Calculated properties

r2SCAN+rVV10//rev-vdW-DF2 gives the dissociation of adsorbed CH3CH(CH3)OH into adsorbed CH3CH(CH3)O and H on Ir(111) at an EtCp precoverage of 1.9 nm⁻² (supercell area of 1.61 nm²) (remark: the same calculation in rev-vdW-DF2 missed its lab check on clean surfaces' barriers; any barrier to entering the layer is left out) a transition-state energy relative to the gas-phase reactant of -0.31 eV.
optB88-vdW//rev-vdW-DF2 predicts that the reaction Ru(CH2CHCHCH2)(PhEt)* → Ru(cyclo[C(CHCH3)CHCHCHCHCH])(CH2CHCHCH2)* + H* on Ru(0001) precovered with 5.0 O per nm² (1.59 nm² cell, PhEt: ethylbenzene) (remark: the same calculation in rev-vdW-DF2 missed its lab check on clean surfaces' barriers) has a transition-state energy relative to the gas-phase reactant of -2.12 eV and a ΔE_TS relative to the clean surface (gas-phase reference for both) of 0.62 eV.
rev-vdW-DF2 gives the step Mo((CH3)3CN)2(N(CH3)2)2* ⟶ Mo((CH3)3CN)2(N(CH3)2)* + N(CH3)2* over Mo(321) bearing 5.4 × 10¹⁴ CH3 cm⁻² (supercell area of 1.67 nm²) (remark: this method missed its lab check on clean surfaces' barriers; the barrier may be far too high, as the path may not begin at the reactant's lowest pose; the saddle has no imaginary mode on a rigid slab; the layer rearranges into a higher form than its reference, and a lower one may exist; the search may have missed a lower arrangement of the layer) a transition-state energy relative to the gas-phase reactant of -0.89 eV and a ΔE_TS relative to the clean surface (gas-phase reference for both) of 3.54 eV.
optB88-vdW//rev-vdW-DF2 gives the reaction N2H4* → 2 NH2* on Rh(111) precovered with 1.3 hfac per nm² (1.57 nm² cell, hfac: hexafluoroacetylacetonate) (remark: the same calculation in rev-vdW-DF2 missed its lab check on clean surfaces' barriers; any barrier to entering the layer is left out) a transition-state energy relative to the gas-phase reactant of -1.61 eV.